Calculated properties

Formula; Space group; System; Functional; Remark; Result
AlCuNi; No. 8; (010) face, 5.5 Å slab; r²SCAN; doubtful: it includes the strain energy of another functional's geometry; γ_surf 1.8 J m⁻²
BiGa; -; (110) slab, ~9 Å thick, outermost Bi replaced by As; GGA-PBEsol; -; CBM depth below vacuum 4.5 eV
rock-salt TiN; -; (110) face, 10.5 Å slab; rVV10; doubtful: it includes the strain energy of another functional's geometry; γ_surf 3.0 J m⁻²
CoMnGe; No. 194; (11-20) face, 4.0 Å slab; MACE-MPA-0 (machine-learned potential); -; γ_surf 1.4 J m⁻²
In2GaAlN4; Cm; (010) surface, 8.4 Å film; GGA-PBE; -; "mean NN distance 1.952 Å; vertical distance between the film's topmost and bottommost nuclei 7.159 Å; separation of the closest pair of atoms 1.815 Å"
Nb2AlC MAX phase; P63/mmc; (10-10) surface, 5.4 Å film; GGA-PBE; -; "mean NN distance 2.293 Å; vertical distance between the film's topmost and bottommost nuclei 5.780 Å; separation of the closest pair of atoms 2.146 Å"
Ga6P2As3Sb; No. 8; -; PET-MAD-S 1.6 (machine-learned potential); -; average volume per atom 23 A^3/atom
In2AlAsSb2; P3m1; Mg substituting for In (next to 1 As and 3 Sb), under +2% of biaxial strain in the (0001) plane (on the ordered crystal's own axes), 1 in 8; GGA-PBEsol; -; "cell parameter a 4.516 Å; c 10.75 Å; average distance from the dopant site to its 4 nearest neighbors 2.740 Å; volumetric strain based on volume per atom 0.439 %"